Simulation summary

Calculations on 2H-phase WS₂ (P63/mmc) with 4.17% Sn-for-W substitution (dopant concentration 7.7×10²⁰ cm⁻³) (bulk layered compound, periodic impurities in the neutral charge state, lattice vectors from r2SCAN+rVV10 before doping, SOC off) with LAK on r²SCAN+rVV10 geometries (remark: not checked against measurements; its carriers are neither clearly free nor bound) yield an E_C at 0.25 of K→H minus E_CBM (undoped host) of 0.163 eV and a variation with doping of E_c − E_CBM for the valley at 0.25 of the way from K to H of -0.039 eV.
With LAK on r²SCAN+rVV10 geometries, we obtain for 2H-phase MoSe₂ (P63/mmc) with 1% Te-for-Se substitution (dopant concentration 3.2×10²⁰ cm⁻³) (bulk layered compound, periodic impurities in the neutral charge state, lattice vectors from r2SCAN+rVV10 before doping, SOC off) (remark: not checked against measurements) an E_C at 0.25 of K→H minus E_CBM (undoped host) of 0.172 eV, a variation with doping of E_c − E_CBM for the valley at 0.25 of the way from K to H of 0.011 eV, a depth of the valence valley at K below the valence band edge in the undoped host of 0.315 eV and a doping-induced change in the depth of the K valence valley below the VBM of -0.005 eV.
With r²SCAN on r²SCAN+rVV10 geometries, we obtain for 2H-phase WSe₂ (P63/mmc) with 2.08% F-for-Se substitution (dopant concentration 6.7×10²⁰ cm⁻³) (bulk layered crystal, periodic neutral dopants, undoped r2SCAN+rVV10 lattice, site symmetry m, no SOC) (remark: not checked against measurements; another form is close in energy, and other methods may prefer it) an E_C at 0.25 of K→H minus E_CBM (undoped host) of 0.255 eV, a variation with doping of E_c − E_CBM for the valley at 0.25 of the way from K to H of -0.016 eV, a depth of the valence valley at K below the valence band edge in the undoped host of 0.224 eV and a doping-induced change in the depth of the K valence valley below the VBM of 0.009 eV.
With r²SCAN on r²SCAN+rVV10 geometries, we obtain for 2H-phase MoSe₂ (P63/mmc) with 4.17% Re-for-Mo substitution (dopant concentration 6.7×10²⁰ cm⁻³) (bulk layered compound, periodic impurities in the neutral charge state, lattice vectors from r2SCAN+rVV10 before doping, SOC off) (remark: not checked against measurements) an E_C at 0.25 of K→H minus E_CBM (undoped host) of 0.179 eV, a depth of the valence valley at K below the valence band edge in the undoped host of 0.323 eV and a doping-induced change in the depth of the K valence valley below the VBM of 0.000 eV.
Calculations on 2H-WSe2 (P63/mmc) with Re on 12.5% of the W sites (2.0×10²¹ cm⁻³) (bulk layered crystal, periodic array of neutral dopants, at the undoped r2SCAN+rVV10 lattice, site symmetry mm2, no spin-orbit coupling) with HSE06 on r²SCAN+rVV10 geometries (remark: not checked against measurements; another form is close in energy, and other methods may prefer it; its carriers are neither clearly free nor bound) yield an E_C at 0.25 of K→H minus E_CBM (undoped host) of 0.259 eV, a depth of the valence valley at K below the valence band edge in the undoped host of 0.192 eV and a doping-induced change in the depth of the K valence valley below the VBM of -0.104 eV.